compound, space group, functional, result
Bi1 Sb1 Sc6, P-6m2, rSCAN, mean density of states in a window of roughly ±0.2 eV centred on E_F 1.269 states/eV per atom
As1 Cr1 Lu1 S1, P4/nmm, PBEsol, mean density of states in a window of roughly ±0.2 eV centred on E_F 0.274 states/eV per atom; largest single-site spin moment (m_max) 2.587 μB
Ge2 Ti1 V1, Cmmm, r²SCAN+rVV10, mean density of states in a window of roughly ±0.2 eV centred on E_F 0.643 states/eV per atom; avg. Fermi velocity v_F 3.418 10⁵ m/s
N4 Nb2 Ta1 Zr1, P4/mmm, PBE, mean density of states in a window of roughly ±0.2 eV centred on E_F 0.444 states/eV per atom